r2SCAN predicts that orthorhombic MgGe₂O₅ in Cmcm (remark: without LO-TO splitting) has a highest optical phonon frequency at Γ of 867 1/cm. DD-r²SCANH gives triclinic CuPbAsO₄ in P1̄ (biaxially strained by -1.5% in the (001) plane) a calculated bandgap of 4.14 eV. PBEsol predicts that tetragonal CaScSe₂ in P4/mmm has a minimum optical phonon frequency ω_min at the Γ point (imaginary modes negative) of 87.70 1/cm, a phonon-limited basal-plane resistivity at 300 K of 53.06 μΩ-cm, a phonon-limited resistivity along the c axis at 300 K of 27.22 μΩ-cm, an electron-phonon coupling strength λ of 0.593 and an electronic MFP λ_e (T = 300 K) of 4.904 nm. r2SCAN predicts that rhombohedral Sr₃Zn₃BiAs₂H₃ in R3 (at p = 2.5 GPa) (remark: without LO-TO splitting) has a highest optical phonon frequency at Γ of 1295 1/cm.